DFT results

Si (silicon), N_Si-V_Si, charge 0, spin 1/2, about Cs symmetry, nucleus: Si with 3 Si at 2.36 to 2.48 Å, 3.65 Å from the atom with the most spin, mean of 2 alike by r2SCAN on HSE06 geometries → integrated spin magnetization in the atom's Voronoi volume 0.029 electrons
rutile TiO2 supercell (8 formula units) with 1 Nd substituting for Ti and 1 F for O, minimum-energy configuration among those tried, relaxed to σ = 0, SG P1, ideal rutile axes a ≤ b, one domain, 0 K, constant strain by r2SCAN+rVV10 with PBEsol's Born charges and ε∞ (remark: this method missed its lab check; the rutile cell is partly reconstructed; the cell is polar, so this may be a frozen ferroelectric's response; undoped rutile TiO2 comes out much too soft) → orientationally averaged static dielectric constant 39.0, εs along a 32.5, static permittivity in the b direction 33.2, static dielectric constant along c 51.4